Q: What does rev-vdW-DF2 give for a bilayer of HfSSe (S-Hf-Se from the bottom) midway between AbC AbC and AbC BcA stacking (stacking sequence read from the bottom up, capital letters denote anions) (remark: not checked against measurements)?
A: The electrostatic potential step (vacuum above minus below) is -45.6 mV.

Task: estimate the optB86b-vdW result for an antiparallel bilayer of GaSe-type AlSe on HfSe2 in AbC CbbC stacking (sites lettered from the bottom, anions in capitals, strained to a common lattice) (remark: not checked against measurements).
Answer: electrostatic potential step (vacuum above minus below) 143.4 mV

Task: estimate the optB86b-vdW result for a vdW bilayer of GaSe with zero twist angle and AbbA BccB stacking (under a normal load of 8 GPa, stacking sequence read from the bottom, uppercase = anion) (remark: not checked against measurements).
Answer: electrostatic potential step (vacuum above minus below) -61.8 mV, interlayer shear mode of rigid layers 32.0 cm-1, interlayer breathing mode of rigid layers 56.5 cm-1 and mean electrostatic potential at the upper layer's atoms minus the lower's -63.6 mV

Task: estimate the rev-vdW-DF2 result for a bilayer of HfSSe (S-Hf-Se from the bottom) on GaSe midway between AbbA BaC and AbbA CbA stacking (atomic planes listed from the bottom, A/B/C for anions, layers strained to share one in-plane unit cell) (remark: not checked against measurements).
Answer: electrostatic potential step (vacuum above minus below) -75.6 mV